DFT results

Crystal, Symmetry, System, Theory, Remark, E_f [eV]
Y10Ga3Bi3, #189, "neutral Y vacancy (V_Y) (next to 2 Bi, 3 Ga and 10 Y), pure-element reservoirs, 32-atom supercell", DFT (r2SCAN), -, 3.31
Ta4WTe10, #8, "neutral Te vacancy (V_Te) (site 2 of 10), pure-element reservoirs, 45-atom supercell", rVV10, -, 1.37
SnGe6, #2, "neutral Ge antisite on the Sn site (Ge_Sn), 28-site supercell, μ_Ge at the Ge-rich limit", hybrid DFT (HSE06), doubtful: it includes the strain energy of another functional's geometry, 0.05
Pb6S2SeTe3, #12, "neutral Pb vacancy (V_Pb) (site 2 of 2), pure-element reservoirs, 36-atom supercell", DFT-PBEsol, doubtful, 1.91
GaAlTeSe, P3m1, "neutral Li interstitial, 48-atom cell, from the pure elements", rVV10, -, -0.25
NbWIr6, P-6m2, "neutral H interstitial, 24-atom cell, from the pure elements", hybrid DFT (HSE06), doubtful: it includes the strain energy of another functional's geometry, 0.81
Ba2SrPt7B2, #12, "neutral B vacancy (V_B), pure-element reservoirs, 36-atom supercell", DFT (r2SCAN), -, 1.25
GeSi4C4Sn, I-4, "neutral Si-on-Sn antisite, 40-atom cell, from the pure elements", hybrid DFT (HSE06), -, -1.04
InGa5As3Sb3, Pmm2, "neutral Ga vacancy (site 3 of 5), 24-atom cell, from the pure elements", hybrid DFT (HSE06), doubtful: it includes the strain energy of another functional's geometry, 2.48
Sc2HfZr4Ti, P4/mmm, "neutral Ti-on-Sc antisite (next to 4 Hf and 8 Zr), 32-atom cell, from the pure elements", SevenNet-0 (machine-learned potential), -, 0.24
Ba2PdZn3Ga4, #115, "neutral Zn vacancy (V_Zn) (4-fold site), pure-element reservoirs, 30-atom supercell", PET-MAD-S 1.6 (machine-learned potential), -, 0.92
CaPdO3, #63, "neutral Pd antisite on the Ca site (Pd_Ca), pure-element reservoirs, 30-atom supercell", optB86b-vdW, doubtful: it includes the strain energy of another functional's geometry, 7.13
HfWMo2Si8, #65, "neutral Si vacancy (V_Si) (next to 4 Mo, 5 Si and 1 W), pure-element reservoirs, 24-atom supercell", SevenNet-0 (machine-learned potential), -, 0.88
melilite-type Sr2MnGe2O7, -, "neutral O vacancy (V_O) (site 1 of 3), pure-element reservoirs, 48-atom supercell", hybrid DFT (HSE06), -, 3.61
ZnN2H4Te, #4, "neutral H vacancy (V_H) (site 1 of 4), pure-element reservoirs, 32-atom supercell", optB88-vdW, doubtful: it includes the strain energy of another functional's geometry, 1.67
Li5PS, #123, "neutral S vacancy (V_S), pure-element reservoirs, 56-atom supercell", hybrid DFT (HSE06), doubtful: it includes the strain energy of another functional's geometry, 4.67
Chinese purple, #139, "neutral H in an interstitial position (H_i), pure-element reservoirs, 40-atom supercell", DFT-PBEsol, -, 1.73
YRu6P4, P-6m2, "neutral P vacancy (9-fold site), 33-atom cell, from the pure elements", MACE-MPA-0 (machine-learned potential), -, 4.48
SnSi5C6, #115, "neutral C vacancy (V_C) (site 2 of 3), pure-element reservoirs, 48-atom supercell", MS0, doubtful: it includes the strain energy of another functional's geometry, 4.77
YRuGa, #187, "neutral Ga antisite on the Y site (Ga_Y), pure-element reservoirs, 36-atom supercell", r2SCAN+SOC, doubtful: it includes the strain energy of another functional's geometry, 1.95
Zr8N2O, #12, "neutral Zr vacancy (V_Zr) (3-fold site), pure-element reservoirs, 33-atom supercell", BEEF-vdW, doubtful: it includes the strain energy of another functional's geometry, 4.06
K2SiAs2, #72, "neutral Ne in an interstitial position (Ne_i), pure-element reservoirs, 30-atom supercell", PET-MAD-S 1.6 (machine-learned potential), -, 0.55
Ba2Ta5O9, P4/mmm, "neutral Ba vacancy, 32-atom cell, from the pure elements", DFT-PBEsol, -, 2.98
TaW2Mo, #225, "neutral Mo vacancy (V_Mo), pure-element reservoirs, 32-atom supercell", AM05, doubtful: it includes the strain energy of another functional's geometry, 5.51
TlCrF6, R-3, "neutral Cr-on-Tl antisite, 32-atom cell, from the pure elements", DFT (r2SCAN), -, -3.93
La4AsTe3, #166, "neutral La vacancy (V_La) (next to 3 As and 3 Te), pure-element reservoirs, 32-atom supercell", hybrid DFT (HSE06), doubtful: it includes the strain energy of another functional's geometry, 3.18
MgCu2O4, #74, "neutral Mg vacancy (V_Mg), pure-element reservoirs, 28-atom supercell", MACE-MPA-0 (machine-learned potential), doubtful: it relaxed to a cell whose proportions differ from the given one's by over 8%, 7.74
rhodium(III) fluoride, #227, "neutral Rh vacancy (V_Rh), 32-site supercell, μ_F at the F-rich limit", DFT (r2SCAN), -, -2.15
CaScCu2Ga2, #164, "neutral Ca vacancy (V_Ca), pure-element reservoirs, 36-atom supercell", DFT-PBEsol, doubtful, 3.49
Cu11Sb3, #6, "neutral Cu vacancy (V_Cu) (site 4 of 11), 28-site supercell, μ_Cu at the Cu-rich limit", DFT (LDA), doubtful: it includes the strain energy of another functional's geometry, 0.47
Ca2RhPd3Ge4, #115, "neutral Ca vacancy (V_Ca), pure-element reservoirs, 40-atom supercell", hybrid DFT (HSE06), doubtful: it includes the strain energy of another functional's geometry, 3.22
Mg6AuBi2, #189, "neutral Mg antisite on the Bi site (Mg_Bi), pure-element reservoirs, 27-atom supercell", hybrid DFT (HSE06), doubtful: it includes the strain energy of another functional's geometry, 1.75